DFT results

compound	case	functional	remark	activation energy E_a (reference: reactants adsorbed separately) [eV]
step in which adsorbed NH₃ and adsorbed I react to give adsorbed NH₂ and adsorbed HI on Mo(321)	-	rev-vdW-DF2	this method missed its lab check	1.50
the reaction TiCpCl2* + AlH(CH3)2Cl* → TiHCpCl2* + Al(CH3)2Cl* on Al-terminated Al3Ti(110)	-	optB88-vdW//rev-vdW-DF2	the same calculation in rev-vdW-DF2 missed its lab check; a much lower path may exist	1.03
NH₃* + Cl* → NH₂* + HCl* on Rh(111) predosed to 4.0 Cl per nm²	lateral cell area: 1.01 nm²	optB88-vdW//rev-vdW-DF2	the same calculation in rev-vdW-DF2 missed its lab check on clean surfaces' barriers; only an estimate, as no saddle converged	1.68
protonation of adsorbed acac by CH₃OH* to form Hacac* and CH₃O* on Ir(211)	Hacac: acetylacetone (enol), acac: acetylacetonate	optB88-vdW//rev-vdW-DF2	the same calculation in rev-vdW-DF2 missed its lab check	0.58
the reaction Ru(PhEt)* + O* → Ru(cyclo[C(CH2CH2)CHCHCHCHCH])* + OH* on Ru(10-15)	PhEt: ethylbenzene	rev-vdW-DF2	this method missed its lab check	1.81
surface step RhCl(PF₃)₂* + AlI₂* → Rh(PF₃)₂* + AlClI₂* on the Al/Rh-terminated (110) face of RhAl	-	rev-vdW-DF2	this method missed its lab check; a pose with a barely broken bond is lower; only an estimate, as no saddle converged; the top lies below the separated reactants or products	-0.35
NH₃* + Cl* → NH₂* + HCl* on the Mo/N-terminated β-Mo₂N(001) surface	-	rev-vdW-DF2	this method missed its lab check; the program warned about an electronic state; the top lies below the separated reactants or products	1.72
surface step N(CH₃)₂* + N₂H₄* → HN(CH₃)₂* + NH₂NH* on the N/Ti-terminated (100) face of TiN	-	r2SCAN+rVV10//rev-vdW-DF2	the same calculation in rev-vdW-DF2 missed its lab check; a lower minimum lies just before the saddle; the top lies below the separated reactants or products	-0.42
step MoBr₄* + Si* → MoBr₃* + SiBr* on Mo₃Si(110) with Si termination	-	optB88-vdW//rev-vdW-DF2	the same calculation in rev-vdW-DF2 missed its lab check; the saddle has no imaginary mode on a rigid slab; the barrier may be too low, as DFT didn't follow the whole path	0.45
reaction Cu(CH3CH(CH2)CH3)* + H* → Cu* + CH3CH(CH3)CH3* on Al-terminated θ-CuAl2(001)	-	RPBE//rev-vdW-DF2	a lower minimum lies just before the saddle	0.74
formation of NH₂* and HF* from NH₃* and F* on the Si-terminated (011) facet of MnP-type RhSi (b < a < c setting)	-	optB88-vdW//rev-vdW-DF2	the same calculation in rev-vdW-DF2 missed its lab check; the saddle is mainly another motion than the bond's breaking; the top lies below the separated reactants or products	1.39
step in which adsorbed CH₃NCH₂ and adsorbed O react to give adsorbed CH₃NCH and adsorbed OH on W(110)	-	r2SCAN+rVV10//rev-vdW-DF2	the same calculation in rev-vdW-DF2 missed its lab check	1.63
the reaction Al(CH3)2* + CoCl2* → Al(CH3)2Cl* + CoCl* on Al/Co-terminated CoAl(110)	-	r2SCAN+rVV10//rev-vdW-DF2	the same calculation in rev-vdW-DF2 missed its lab check; the energy of spin polarization is rev-vdW-DF2's; the saddle has no imaginary mode on a rigid slab; close to its periodic image, so may depend on the cell's size; may be too high, as its change with spin is borrowed; a lower path, on which other bonds change too, may exist; the barrier may be too low, as DFT didn't follow the whole path; the slab's lower magnetic state isn't used	0.55
step in which adsorbed CH₃CH(CH₃)NC(CH₃)NC(CH₂)CH₂ and adsorbed O react to give adsorbed CH₃C(CH₃)NC(CH₃)NC(CH₂)CH₂ and adsorbed OH on Cu(111)	-	rev-vdW-DF2	this method missed its lab check	0.96
reaction Al(CH3CH(CH2)CH3)2* + TiCpCl3* → Al(CH3CH(CH2)CH3)2Cl* + TiCpCl2* on Al-terminated γ-TiAl(110)	-	optB88-vdW//rev-vdW-DF2	the same calculation in rev-vdW-DF2 missed its lab check; only an estimate, as no saddle converged	0.47
reaction of adsorbed TiF₄ with adsorbed H to form adsorbed TiF₃ and adsorbed HF on the Si-terminated (111) surface of TiSi₂ in the C54 structure	-	rev-vdW-DF2	this method missed its lab check; the saddle is only one stage's, and another may be higher; DFT didn't follow the whole path	1.47
step SiH₄* + Cl* → SiH₃* + HCl* on CoSi₂(111) with Si termination	-	optB88-vdW//rev-vdW-DF2	the same calculation in rev-vdW-DF2 missed its lab check; an adsorbed state has a lower form, perhaps behind a barrier; only an estimate, as no saddle converged	0.52
the reaction Si3H8* + I* → SiH3SiH2SiH2* + HI* on Si-terminated ZrSi2(021) (axes c < a < b)	-	optB88-vdW//rev-vdW-DF2	the same calculation in rev-vdW-DF2 missed its lab check; a pose with a barely broken bond is lower; the barrier may be too low, as DFT didn't follow the whole path	1.54
step in which adsorbed CH₃C(C)NCHC and adsorbed O react to give adsorbed CH₂C(C)NCHC and adsorbed OH on Ni(111)	-	rev-vdW-DF2	this method missed its lab check	1.22
step in which adsorbed MoO₂Br₂ and adsorbed SiCl₃ react to give adsorbed MoO₂Br and adsorbed SiBrCl₃ on Si-terminated tetragonal MoSi₂(112)	-	rev-vdW-DF2	this method missed its lab check; further bonds break past the saddle	0.82
conversion of adsorbed HfCl₄ and adsorbed hydrogen into adsorbed HfCl₃ and adsorbed HCl on Hf/N-terminated HfN(100)	-	optB88-vdW//rev-vdW-DF2	the same calculation in rev-vdW-DF2 missed its lab check; the program warned about an electronic state; freeing the products takes more than this barrier; probably too high; only an estimate, as no saddle converged; a reactant or product has no intact minimum	3.00
conversion of IrCl₃* + SiH₃* into IrCl₂* + SiH₃Cl* on the Si-terminated IrSi(011) slab (bulk cell with b < a < c)	-	optB88-vdW//rev-vdW-DF2	the same calculation in rev-vdW-DF2 missed its lab check; a bond is so stretched that an adsorbate may be little more than its pieces; the path may rise further; the path may not begin at the reactant's pose; only an estimate, as no saddle converged; the top lies below the separated reactants or products	-0.02
reaction Co(tmeda)Cl2* + SiI3* → Co(tmeda)Cl* + SiClI3* on Co/Si-terminated CoSi(100)	tmeda: tetramethylethylenediamine	r2SCAN+rVV10//rev-vdW-DF2	the same calculation in rev-vdW-DF2 missed its lab check; the energy of spin polarization is rev-vdW-DF2's; close to its periodic image, so may depend on the cell's size; may be too high, as its change with spin is borrowed; the barrier may be too low, as DFT didn't follow the whole path; the barrier may be far too high, as the path may not begin at the reactant's lowest pose; the slab's lower magnetic state isn't used	2.11
the reaction WOF4* + SiCl3* → WOF3* + SiCl3F* on Si-terminated tetragonal WSi2(112)	-	r2SCAN+rVV10//rev-vdW-DF2	the same calculation in rev-vdW-DF2 missed its lab check; further bonds break past the saddle	0.79